{"compound": "Ir deposition on the Ir(111) substrate by thermal ALD with Ir(acetylacetonate)(CO)2, O2 and NH3 dosed in that order", "system": "doses: 10 Pa for 2 s then 100 Pa for 10 s then 100 Pa for 10 s, with 5 s purges, acac: acetylacetonate", "method": "a mean-field microkinetic model on optB88-vdW//rev-vdW-DF2 (worse than guessing on published processes)", "remark": "this model missed its lab check; the model has no sink for the precursor's carbon, so any that stays limits growth; no sign that the precursor is stable; near this end, the outcome rests on a by-product's vapour pressure, which is very unsure", "ALD window upper limit (scan range 50–400 °C) [°C]": 325}
{"compound": "O dangling bond (backed by one Si) with F in place of the O near the interface of SiO2 on Si(001)", "system": "distance from interface 1 into the amorphous SiO2: 4.0 Å", "method": "r2SCAN meta-GGA", "remark": "one site in one model; shallow levels aren't counted", "stable charge state throughout the Si band gap [e]": 0.00}